Calculated properties

B2GP-PLYP-D3(BJ)//ωB97X-D3(BJ) predicts that dissociative ionization of gaseous Mo(C6H6)(CO)3 to Mo(C6H6)(CO)2⁺ + CO + 2e⁻ by electron impact (remark: not checked against measurements) has a thermodynamic threshold energy at 0 K of 9.40 eV.
ωB97M-V//ωB97X-D3(BJ) predicts that ion-pair production in the gas phase (e + WS2 → WS⁺ + S⁻ + e) (remark: not checked against measurements; a ground state's spin is unsure) has a thermodynamic threshold energy at 0 K of 10.51 eV.
PBE0-D3(BJ)//ωB97X-D3(BJ) predicts that the gas-phase DEA reaction SiOClBr + e⁻ → SiClBr⁻ + O (remark: not checked against measurements) has a thermodynamic threshold energy at 0 K of 3.90 eV.
PBE0-D3(BJ)//ωB97X-D3(BJ) predicts that the gas-phase ion-pair formation e⁻ + SiH(NMe2)2 → SiH(NMe2)⁺ + NMe2⁻ + e⁻ (remark: not checked against measurements) has a thermodynamic threshold energy at 0 K of 9.77 eV.
PBE0-D3(BJ)//ωB97X-D3(BJ) predicts that the gas-phase dissociative ionization e⁻ + SiMe3(NHMe) → SiMe2(NHMe) + CH3⁺ + 2 e⁻ (remark: not checked against measurements) has a thermodynamic threshold energy at 0 K of 13.71 eV.
CCSD(T)//ωB97X-D3(BJ) predicts that the gas-phase dissociative ionization e⁻ + HfMe(NMe2) → Hf(NMe2) + CH3⁺ + 2 e⁻ (remark: not checked against measurements; the spin-orbit correction may lower a closed shell slightly too much) has a thermodynamic threshold energy at 0 K of 12.86 eV.
r2SCAN-D4//ωB97X-D3(BJ) gives the gas-phase dissociative electron attachment e⁻ + MoO2Cl2(OMe2) → MoOCl2(OMe2) + O⁻ (remark: not checked against measurements) a thermodynamic threshold energy at 0 K of 4.54 eV.
ωB97M-V//ωB97X-D3(BJ) gives the dissociative attachment process e + WFCl → Cl⁻ + WF in the gas phase (remark: not checked against measurements; includes a large, rough spin-orbit shift; a ground state's spin is unsure) a thermodynamic threshold energy at 0 K of 1.48 eV.
CCSD(T)//ωB97X-D3(BJ) predicts that the gas-phase ion-pair formation e⁻ + InMeI → InI⁺ + CH3⁻ + e⁻ (remark: not checked against measurements) has a thermodynamic threshold energy at 0 K of 9.33 eV.
ωB97M-V//ωB97X-D3(BJ) gives the gas-phase dissociative ionization e⁻ + Hf(O)H2 → HfH2⁺ + O + 2 e⁻ (remark: not checked against measurements) a thermodynamic threshold energy at 0 K of 14.86 eV.
PBE0-D3(BJ)//ωB97X-D3(BJ) predicts that the gas-phase dissociative ionization e⁻ + OsOCl → OsCl⁺ + O + 2 e⁻ (remark: not checked against measurements) has a thermodynamic threshold energy at 0 K of 14.40 eV.
B2GP-PLYP-D3(BJ)//ωB97X-D3(BJ) gives the gas-phase dissociative electron attachment e⁻ + SeO2Br2 → SeO2Br⁻ + Br (remark: not checked against measurements) a thermodynamic threshold energy at 0 K of -3.06 eV.
PBE0-D3(BJ)//ωB97X-D3(BJ) predicts that the gas-phase ion-pair formation e⁻ + MgEtCl → MgCl⁻ + C2H5⁺ + e⁻ (remark: not checked against measurements) has a thermodynamic threshold energy at 0 K of 8.90 eV.
PBE0-D3(BJ)//ωB97X-D3(BJ) gives the gas-phase dissociative ionization e⁻ + SnH3(OMe) → SnH2(OMe) + H⁺ + 2 e⁻ (remark: not checked against measurements) a thermodynamic threshold energy at 0 K of 16.64 eV.
PBE0-D3(BJ)//ωB97X-D3(BJ) gives gas-phase dissociative attachment (e + Sn(NH2)4 → NH2⁻ + Sn(NH2)3) (remark: not checked against measurements) a thermodynamic threshold energy at 0 K of 2.42 eV.
r2SCAN-D4//ωB97X-D3(BJ) gives the process SrH(g) + e⁻ → Sr(g) + H⁺(g) + 2e⁻ (remark: not checked against measurements) a thermodynamic threshold energy at 0 K of 15.62 eV.
B2GP-PLYP-D3(BJ)//ωB97X-D3(BJ) predicts that ion-pair production in the gas phase (e + W(O)H2 → W(O)H⁺ + H⁻ + e) (remark: not checked against measurements) has a thermodynamic threshold energy at 0 K of 10.53 eV.
PBE0-D3(BJ)//ωB97X-D3(BJ) predicts that the gas-phase dissociative electron attachment e⁻ + SiMe2(nPr) → SiMe(nPr) + CH3⁻ (remark: not checked against measurements) has a thermodynamic threshold energy at 0 K of 2.88 eV.
r2SCAN-D4//ωB97X-D3(BJ) gives the gas-phase ion-pair formation e⁻ + ZnEt2(NCMe) → ZnEt(NCMe)⁺ + C2H5⁻ + e⁻ (NCMe: acetonitrile) (remark: not checked against measurements) a thermodynamic threshold energy at 0 K of 7.85 eV.
PBE0-D3(BJ)//ωB97X-D3(BJ) gives dissociative ionization of gaseous Co(CO)(NO)(PF3) to Co(CO)(PF3)⁺ + NO + 2e⁻ by electron impact (remark: not checked against measurements) a thermodynamic threshold energy at 0 K of 8.67 eV.
B2GP-PLYP-D3(BJ)//ωB97X-D3(BJ) gives the gas-phase dissociative ionization e⁻ + InMeBr → InBr + CH3⁺ + 2 e⁻ (remark: not checked against measurements) a thermodynamic threshold energy at 0 K of 10.28 eV.
ωB97M-V//ωB97X-D3(BJ) predicts that gas-phase formation of the bare Ir⁺ ion via e⁻ + Ir(NH3) → Ir⁺ + NH3 + 2e⁻ (remark: not checked against measurements; a ground state's spin is unsure) has a thermodynamic threshold energy at 0 K of 9.85 eV.
CCSD(T)//ωB97X-D3(BJ) predicts that dissociative electron attachment to gas-phase Mo(PH3) giving Mo⁻ + PH3 (remark: not checked against measurements; a species has a lower, rearranged form) has a thermodynamic threshold energy at 0 K of -0.56 eV.
r2SCAN-D4//ωB97X-D3(BJ) predicts that the gas-phase dissociative ionization e⁻ + Ta(NMe2) → Ta⁺ + NMe2 + 2 e⁻ (remark: not checked against measurements; an atom's spin-orbit lowering may be too small) has a thermodynamic threshold energy at 0 K of 10.95 eV.